YSc3O6 in Ia-3, Li_i defect / r2SCAN / E_b of one added Li atom -0.84 eV / single-Li insertion potential -0.84 V / relaxation volume Ω_rel of an interstitial lithium atom 4.6 Å3 / ΔM_tot of the cell on adding one Li atom 0.00 μ_B
Ti4SiC3 MAX phase, ISPIN = 1 / r2SCAN / bulk modulus K 206 GPa
LuMn6Al6 in Imm2 / r2SCAN / ΔE_f -0.3 eV per atom
Ag2ZnScF7 in Imm2 / r2SCAN / magnetic moment per atom 0.0 μ_B/atom
Ag2InGaTe2Se2 in C2 / HSE06 / calculated energy band gap 1.1 eV
TiSn2O6 in P-421m, V_O (q = 0) defect / r2SCAN / change in net spin moment caused by a single vacancy 0.00 μ_B
Zr5BN4 in Cmcm, V_N (q = 0) defect / r2SCAN / change in net spin moment caused by a single vacancy 0.00 μ_B
TaNb2B4 in Immm, (017) surface / PBEsol / workfunction 4.2 eV
pyrochlore Ce2Nd2O7 / r²SCAN+rVV10 / volume 15 Å³/atom
Ti3TaIn2 in Cmmm / r²SCAN+rVV10 / G 52 GPa / tensile modulus 136 GPa
Ce3GeO8 in I-42m / HSE06 / calculated energy band gap 3.4 eV
Mg31GaGe16 in I-43m / B3LYP / volume 22 Å³/atom